DFT results

r²SCAN ΔSCF on r²SCAN+rVV10 geometries gives a surface S atom (bonded to 2 H; donating 2 H bonds to S; 1.9 Å above the adsorbate-free surface's top heavy atom) beside reacted EtSH (bonded to the surface, from which H2S came loose) on zinc-blende ZnS(110) at one H2S per top Zn, of which 1/3 have split into SH and H (0.82 nm⁻² coverage) (remark: its lab check passed, but had no case like this; the surface is metastable, as it has a lower form; other products may be lower) an EB(S 2p3/2) (adsorbate-free surface E_vac = 0, calibrated to one experimental line) of 168.15 eV, a S 2p3/2 core-level shift with respect to the substrate line of 1.78 eV, a S 2p3/2 BE shift from the substrate line (initial-state part only) of 0.25 eV and a core-hole screening contribution to the S 2p3/2 BE shift relative to the substrate signal of 1.53 eV.
PBEsol ΔSCF on r²SCAN+rVV10 geometries gives an S atom (in CH3S; bonded to C, and to 3 Rh of the surface) of reacted MeSH (split into CH3S (on Rh) and H (on Rh)) on bare Rh(111) (coverage 1.01 per nm²) (remark: its lab check passed, but had no case like this; other products may be lower) a S 2p3/2 binding energy (referenced to the Fermi level, calibrated to one measured line) of 163.08 eV.
PBEsol ΔSCF on r²SCAN+rVV10 geometries gives an S atom (bonded to H and C, and to Al of the surface; donating an H bond to O) of intact adsorbed EtSH on bare, unpassivated (1-102) surface of the α polymorph of Al2O3 (0.82 nm⁻² coverage) (remark: its lab check passed, but had no case like this; at best metastable, as a reacted form is lower) an EB(S 2p3/2) (adsorbate-free surface E_vac = 0, calibrated to one experimental line) of 168.80 eV.
r²SCAN ΔSCF on r²SCAN+rVV10 geometries predicts that an S atom (bonded to O of the surface; accepting 2 H bonds from O) of adsorbed atomic S on α-cristobalite SiO2(101) with 2.4 OSiMe3 and 2.4 OH per nm² (coverage 0.61 per nm²) (remark: its lab check passed, but had no case like this; one of several forms of this termination; at best metastable, as a reacted form is lower; less sure, as electrons probably drifted into a level that the hole pulls down) has an EB(S 2p3/2) (adsorbate-free surface E_vac = 0, calibrated to one experimental line) of 167.70 eV.
PBEsol ΔSCF on r²SCAN+rVV10 geometries gives an S atom (bonded to H and C, and to 2 Pd of the surface) of intact adsorbed EtSH on bare Pd(111) (coverage 0.95 per nm²) (remark: its lab check passed, but had no case like this) a S 2p3/2 binding energy (referenced to the Fermi level, calibrated to one measured line) of 163.64 eV.
r²SCAN ΔSCF on r²SCAN+rVV10 geometries gives an S atom (bonded to 3 O and C) of intact adsorbed MeSO3H on bare W(110) (coverage 0.88 per nm²) (remark: its lab check passed, but had no case like this; at best metastable, as a reacted form is lower) a S 2p3/2 binding energy (referenced to the Fermi level, calibrated to one measured line) of 168.85 eV.
r²SCAN ΔSCF on r²SCAN+rVV10 geometries gives an S atom (in CH3S; bonded to C, and to 2 Zr of the surface; accepting an H bond from O) of reacted MeSH (split into CH3S (on Zr) and H (on O)) on clean m-ZrO2(-111) (0.75 nm⁻² coverage) (remark: its lab check passed, but had no case like this; other products may be lower) an EB(S 2p3/2) (adsorbate-free surface E_vac = 0, calibrated to one experimental line) of 166.65 eV.
r²SCAN ΔSCF on r²SCAN+rVV10 geometries predicts that an S atom (in C2H5S; bonded to C, and to Si of the surface) of reacted EtSH (split into C2H5S (on Si) and H (on C)) on unterminated 4H-SiC(11-20) surface (0.93 nm⁻² coverage) (remark: its lab check passed, but had no case like this; other products may be lower) has an EB(S 2p3/2) (adsorbate-free surface E_vac = 0, calibrated to one experimental line) of 167.00 eV.